Calculated properties

tetragonal zirconium gallium antimonide (Zr4GaSb) in P4/mcc, no. 124, Hg_Ga defect, substituted fraction x = 1/4 by r²SCAN => near-Fermi-level density of states (DOS, window half-width ≈ 0.4 eV) 0.672 states/eV per atom